Simulation summary

DFT-HSE06 predicts that La on Hf's site next to W on Hf's site in monoclinic HfO2 in P21/c (charge +2, spin 1/2, about C1 symmetry, nucleus: W with 7 O at 1.83 to 2.23 Å, part of the defect, 4.6 Å from the atom with the most spin) (remark: transition-metal guests' couplings missed their lab check; the PAW potential made test molecules' isotropic parts too large; the isotropic part lacks core polarization; in a test radical the isotropic part was over 25% off the all-electron value) has a principal ¹⁸³W hyperfine coupling constant (smallest in magnitude) of -0.07 MHz, a principal ¹⁸³W hyperfine coupling constant (second largest in magnitude) of -0.16 MHz and a ¹⁸³W principal hyperfine coupling constant of largest magnitude of -0.20 MHz.